1. ZB Al0.75Sc0.25N containing 4.17% lutetium (cation basis), stress-free, one quasi-random Al34Sc12Lu2N48 cell: HSE06 on r²SCAN+rVV10 geometries (remark: not checked against measurements) valence band offset relative to the wurtzite phase (anion-aligned) -0.06 eV, lowest unoccupied level relative to that of the wurtzite phase, aligned at the anions -0.81 eV
2. titanium disilicide (space group Fddd), helium trapped by the titanium vacancy, He next to 10 Si and 4 Ti: DFT (r2SCAN) lowest of the three local vibrational mode energies of He (host atoms fixed) 57 meV, He vibrational energy ħω (middle of three modes, frozen host lattice) 67 meV, highest vibrational mode energy ħω of He (host atoms fixed) 76 meV
3. adsorbate-free Ir(111), C atom (in CO; bonded to O, and to Ir of the surface; one of 2 alike) of reacted Cr(CO)6 (split into C4CrO4 (on Ir) and 2 × CO (on Ir)), coverage 0.98 per nm²: PBEsol ΔSCF on r²SCAN+rVV10 geometries (remark: its lab check passed, but had no case like this; other products may be lower) carbon 1s electron binding energy below the Fermi level after calibration against a single experimental peak 286.15 eV
4. methylated a-SiO2 (SiOCH model) with 2.8 Si-CH3 and 1.4 OH per nm², reaction [C4H7O2]* + Ru(EtCp)2 → EtCp* + [C4H7O2]Ru(EtCp) (Ru(EtCp)2 = bis(ethylcyclopentadienyl)ruthenium) at a full inhibitor layer of butanoic acid (bound by nPrCOOH + OH* → C4H7O2* + H2O; 0.7 per nm²), 1.45 nm² cell, gas at 10 Pa: transition-state theory on HSE06-D3(BJ)//r²SCAN+rVV10 (remark: not checked against measurements; a higher saddle may lie on the way; from a constrained structure, not a true saddle; one patch of a glass that a learned potential made; the slab may have a lower form; with estimated vibrations) log10 of the net turnover frequency in s⁻¹ at 150 °C, neglecting competing reactions -30.9, log10 of the net turnover frequency in s⁻¹ at 250 °C, neglecting competing reactions -24.9, log10 of the net turnover frequency in s⁻¹ at 350 °C, neglecting competing reactions -21.1